First-principles data

When SnCs2Te4 (C2) is calculated with DD-RSH-CAM with spin-orbit coupling, the calculated band gap is 2.27 eV.